HISS gives interstitial H in non-crystalline Ga-Zn oxide of metal ratio Ga:Zn = 1:2 (156-atom supercell, sample 2, EF at the CBM, referenced to ½H2) (remark: a learned potential made the glass; not checked against measurements; includes a lasting rearrangement of the glass) a most-stable-site formation energy (charge -1, OH plus two adjacent trapped electrons) of 0.16 eV.
r²SCAN+rVV10 predicts that the etch step HBr(g) → Br (on 1 Cu) + H (on 1 O) (HBr splitting its H-Br bond, starting over Cu and O) on clean Cu2O(111) (computational cell spanning 1.24 nm² in the surface plane) (remark: not checked against measurements; the surface is metastable, as it has a lower form) has a reaction energy from separated reactants to product of -2.07 eV.